Computed values

| crystal | system | functional | avg. d(Nb–O_ligand) [Å] | average niobium–oxo bond length [Å] | mean Nb–O(hydroxo) distance [Å] | average Nb–OH₂ bond length [Å] | number of H-bonds donated by the solute to the outer waters | number of hydrogen bonds accepted from outer-sphere water molecules |
|---|---|---|---|---|---|---|---|---|
| [NbO(H3SiO4)2(OH)(H2O)2] dissolved in water | octahedral, singlet, ligand bound by 2 O, protonated at O ×6; ligand, in any protonation state: silicate | B3LYP-D4/C-PCM with 12 explicit outer waters | 1.962 | 1.757 | 1.960 | 2.330 | 9 | 6 |